First-principles data

PW91 run on WS2, sheet, two layers, parallel, S over W (remark: doubtful) finished: EA = 3.97 eV
optB86b-vdW run on SnSSe, two-dimensional crystal, double layer, interlayer rotation 180°, S–S eclipsed across the interface (remark: doubtful) finished: EA = 5.30 eV
LDA run on lead selenide (PbSe), two-dimensional crystal (remark: doubtful) finished: EA = 4.43 eV
r2SCAN run on SnBiSbTe4, two-dimensional crystal, double layer, interlayer rotation 180°, Te over a subsurface Te site (remark: doubtful) finished: EA = 4.25 eV
LDA run on BiInSeTe2, two-dimensional crystal, bilayer, parallel stacking, Te over In (remark: doubtful) finished: EA = 5.47 eV
PBE+D3(BJ) run on InTe, sheet, two layers, parallel, Te over a hollow (remark: doubtful) finished: EA = 3.99 eV
PBE+rVV10L run on PtSe2, sheet, two layers, parallel, Se over a deeper Se finished: EA = 4.63 eV
LDA run on BiSbTe3, two-dimensional crystal finished: EA = 4.60 eV